Simulation summary

formula & case & functional & Ru–B bond length (additional bond between the reactants) [Å] & MBO of the extra Ru–B bond between the two reactants & H–B bond length (additional bond between the reactants) [Å] & MBO of the extra H–B bond between the two reactants & sum of Hirshfeld charges on the atoms of the first reactant [e] \\
\hline
the reactant complex of the gas-phase ligand exchange RuHCl3 + BH3 → RuH2Cl2 + BH2Cl & singlet & ωB97X-D3(BJ) & 2.18 & 0.55 & 1.48 & 0.32 & 0.11 \\